Calculated properties

r²SCAN+rVV10 run on amorphous Ge46Se49Te5 (remark: a learned potential made the glass) finished: harmonic specific heat at 100 K = 0.224 kJ/(kg K), harmonic specific heat at 150 K = 0.266 kJ/(kg K), harmonic specific heat at 200 K = 0.286 kJ/(kg K), harmonic specific heat at 250 K = 0.297 kJ/(kg K), harmonic specific heat at room temperature = 0.303 kJ/(kg K), harmonic specific heat at 400 K = 0.309 kJ/(kg K)